F on O's site in amorphous In-Ga oxide (In:Ga = 1:2), charge -1, as a fluoride ion, with two electrons trapped near it, with F bonded to Ga at 1.97 Å, In at 2.17 Å | r2SCAN (remark: a learned potential made the glass) | highest local vibrational mode frequency of the defect (harmonic, frozen host): 414 cm⁻¹ | net atomic charge of that F from Bader analysis: -0.80 e
Cl_O defect in a-In-Ga-Zn-O with a cation ratio of In:Ga:Zn = 1:1:2, charge -1, as a chloride ion, with two electrons trapped near it, with Cl bonded to Zn at 2.53 Å, In at 2.57 Å, Zn at 2.71 Å, In at 2.77 Å | r2SCAN (remark: a learned potential made the glass; in a larger cell the conduction band may take its electrons) | highest local vibrational mode frequency of the defect (harmonic, frozen host): 250 cm⁻¹ | net atomic charge of that Cl from Bader analysis: -0.67 e
N_O defect in a-In-Ga-Zn-O with a cation ratio of In:Ga:Zn = 2:1:2, q = -1, nitride configuration, d(N–Ga) = 1.88 Å, d(N–In) = 2.16, 2.18, 2.21 Å | r2SCAN (remark: a learned potential made the glass) | highest local vibrational mode frequency of the defect (harmonic, frozen host): 646 cm⁻¹ | net atomic charge of that N from Bader analysis: -1.53 e
chlorine substituting for oxygen in amorphous indium gallium oxide with In:Ga = 2:1, charge -1, as a chloride ion, with two electrons trapped near it, with Cl bonded to Ga at 2.28 Å, Ga at 2.60 Å, In at 2.99 Å | r2SCAN (remark: a learned potential made the glass; in a larger cell the conduction band may take its electrons) | highest local vibrational mode frequency of the defect (harmonic, frozen host): 293 cm⁻¹ | net atomic charge of that Cl from Bader analysis: -0.68 e
low-density a-InGaZnO4 (4.75 g/cm³) with interstitial O, charge -2, as an oxide ion, with O bonded to Ga at 1.90 Å, Zn at 1.94 Å, Zn at 2.11 Å | r2SCAN (remark: a learned potential made the glass) | highest local vibrational mode frequency of the defect (harmonic, frozen host): 570 cm⁻¹ | net atomic charge of that O from Bader analysis: -1.30 e
Cl_O defect in a-In-Ga-Zn-O with a cation ratio of In:Ga:Zn = 5:1:3, charge +1, as a chloride ion, with Cl bonded to In at 2.42 Å, Zn at 2.52 Å, In at 2.81 Å | r2SCAN (remark: a learned potential made the glass) | highest local vibrational mode frequency of the defect (harmonic, frozen host): 289 cm⁻¹ | net atomic charge of that Cl from Bader analysis: -0.62 e
chlorine substituting for oxygen in amorphous gallium zinc oxide with Ga:Zn = 2:1, charge -1, as a chloride ion, with two electrons trapped near it, with Cl bonded to Zn at 2.40 Å, Ga at 2.42 Å, Ga at 2.61 Å | r2SCAN (remark: a learned potential made the glass) | highest local vibrational mode frequency of the defect (harmonic, frozen host): 274 cm⁻¹ | net atomic charge of that Cl from Bader analysis: -0.68 e
Cl interstitial in amorphous In-Ga-Zn-O (In:Ga:Zn = 2:2:1), charge -1, as a chloride ion, with Cl bonded to Ga at 2.30 Å, In at 2.64 Å, In at 2.80 Å | r2SCAN (remark: a learned potential made the glass) | highest local vibrational mode frequency of the defect (harmonic, frozen host): 309 cm⁻¹ | net atomic charge of that Cl from Bader analysis: -0.67 e